DFT results

[transition-state theory on ωB97M(2)//PBE0-D3(BJ)] gas-phase reaction Mo(iPr-amd)3 + NH3 → Mo(NH2)(iPr-amd)2 + HiPr-amd, iPr-amd: N,N'-diisopropylacetamidinato (remark: not checked against measurements; the saddle lies below the separated products; a ground state's spin is unsure; the barrier from the reactants' complex may be much higher): log10 of the pseudo-first-order rate coefficient (s⁻¹) at 200 °C under 100 Pa of the co-reactant = -2.6, log10 of the pseudo-first-order rate coefficient (s⁻¹) at 300 °C under 100 Pa of the co-reactant = -0.6, log10 of the pseudo-first-order rate coefficient (s⁻¹) at 400 °C under 100 Pa of the co-reactant = -0.2